{"formula": "PtSSe on Mo0.25W0.75S2", "xc": "r2SCAN+rVV10", "interlayer binding energy per unit area [meV/Å^2]": 16.1, "d_interlayer [Å]": 3.45, "interface dipole [eV]": -0.0347}
{"formula": "hexagonal C(0001)/trigonal GaPO4(0001) contact", "xc": "r2SCAN+rVV10 with HSE06 band edges", "remark": "this method failed a lab check: a barrier's change between two metals on one substrate", "electron Schottky barrier [eV]": 1.52, "hole Schottky barrier [eV]": 5.19}
{"formula": "orthorhombic YCuS2(001)/hexagonal Si3N4(0001) interface", "xc": "r2SCAN+rVV10", "work per unit area to separate the interface into two free surfaces [J/m^2]": 0.799, "shortest nearest-neighbour distance across the interface [Å]": 1.89, "interface dipole [eV]": -1.47}
{"formula": "junction between Zn0.25Mg0.75S0.4375Te0.5625 and Zn0.3125Mg0.6875Se0.0625Te0.9375 on a (001) ZnTe substrate", "xc": "HSE06 with spin–orbit coupling", "band offset CBM(Zn0.3125Mg0.6875Se0.0625Te0.9375) − CBM(Zn0.25Mg0.75S0.4375Te0.5625) [eV]": 0.347, "band offset VBM(Zn0.25Mg0.75S0.4375Te0.5625) − VBM(Zn0.3125Mg0.6875Se0.0625Te0.9375) [eV]": -0.395, "calculated band gap Eg of Zn0.25Mg0.75S0.4375Te0.5625 [eV]": 2.54, "calculated band gap Eg of Zn0.3125Mg0.6875Se0.0625Te0.9375 [eV]": 2.49}
{"formula": "chalcopyrite-type CuPN2(100)/hexagonal Si3N4(10-10) heterojunction", "xc": "r2SCAN+rVV10 with HSE06 band edges", "band offset VBM(CuPN2) − VBM(Si3N4) [eV]": 1.25, "band offset CBM(CuPN2) − CBM(Si3N4) [eV]": -1.25}
{"formula": "orthorhombic In3ZnZr2", "sg": "Cmmm", "xc": "r2SCAN meta-GGA", "compression modulus [GPa]": 95}
{"formula": "hexagonal Ta3AlC2(0001)/tetragonal MoSi2(001) interface", "xc": "r2SCAN+rVV10", "work per unit area to separate the interface into two free surfaces [J/m^2]": 4.71, "shortest nearest-neighbour distance across the interface [Å]": 2.41, "contact potential [eV]": 0.486}
{"formula": "Fm-3m Pt(111) on Pm-3m MgAu(100), fit 4", "xc": "r2SCAN+rVV10", "work per unit area to separate the interface into two free surfaces [J/m^2]": 3.58, "shortest nearest-neighbour distance across the interface [Å]": 2.58, "contact potential [eV]": 2.23}
{"formula": "cubic AlAs(110)/monoclinic Cu2SiSe3(010) heterojunction", "xc": "r2SCAN+rVV10 with HSE06 band edges", "band offset VBM(AlAs) − VBM(Cu2SiSe3) [eV]": -0.444, "band offset CBM(AlAs) − CBM(Cu2SiSe3) [eV]": 0.123}
{"formula": "trigonal Ti3O(0001)/cubic BN(111)A interface, fit 2", "xc": "r2SCAN+rVV10", "shortest nearest-neighbour distance across the interface [Å]": 1.87}
{"formula": "amorphous Hf0.8Si0.2O2 on GaN", "xc": "dielectric-dependent PBE0", "remark": "a learned potential made the glass", "calculated gate dielectric bandgap [eV]": 6.60}
{"formula": "cubic InSb(110)/cubic GaN(110) interface", "xc": "r2SCAN+rVV10", "work per unit area to separate the interface into two free surfaces [J/m^2]": 0.937, "shortest nearest-neighbour distance across the interface [Å]": 2.28, "interface dipole [eV]": -0.330}